Crystal, Space group, Case, Functional, Remark, Result
4H-SiC, P63mc, "Nb on C's site, on the 2a site with 4 Si neighbours at a mean 1.89 Å, in the growth that favours it most, with chemical potentials relative to the elements of -1.08 eV for Nb and -0.33 eV for C", r2SCAN with HSE06 band edges, not converged with the cell's size; not checked against measurements, formation energy with Fermi level at valence band top (charge -2) 16.64 eV
α-germanium(II) selenide, -, "interstitial Cr atom (Crᵢ), under the most favourable growth conditions for the dopant, Δμ_Cr = -1.56 eV relative to the elemental phase", r2SCAN+rVV10 with HSE06 band edges, a lower state may be missing; not checked against measurements, formation energy with Fermi level at valence band top (charge -1) 3.95 eV
monoclinic As2Se3, P21/c, "Ba on As's site, on the 4e site with 3 Se neighbours at a mean 2.42 Å, in the growth that favours it most, with chemical potentials relative to the elements of -5.14 eV for Ba and -0.34 eV for As", r2SCAN+rVV10 with HSE06 band edges, not checked against measurements, formation energy with Fermi level at valence band top (charge +1) 0.77 eV; formation energy with Fermi level at valence band top (charge 0) 1.89 eV; formation energy with Fermi level at valence band top (charge -1) 2.45 eV; formation energy with Fermi level in mid gap 1.46 eV
tetragonal AlGaSb₂, P-4m2, "substitutional Ir on the Al site (Ir_Al), ordered alloy, under the most favorable growth conditions for the defect, Δμ_Ir = -1.59 eV and Δμ_Al = -0.48 eV relative to the elemental phases", r2SCAN+rVV10 with HSE06 band edges, the defect may not keep this charge in a larger cell; not checked against measurements, formation energy with Fermi level at valence band top (charge +2) 3.26 eV